supported Mg6 cluster on low-cristobalite SiO₂(101) covered with OSiMe3 at 2.4 groups/nm² and OH at 2.4 groups/nm², most favorable adsorption geometry found, cluster unreacted with the surface by r²SCAN+rVV10 (remark: this method missed its lab check; an atom lies within the surface; may include a change of the surface itself; includes the cost of raising sunken adatoms to the surface; rests on an intact structure that is metastable against reacting with the surface) -> energy gain per atom on clustering of isolated adatoms (positive if clustering is favorable) 0.45 eV, detachment energy of one atom to an isolated adatom 0.70 eV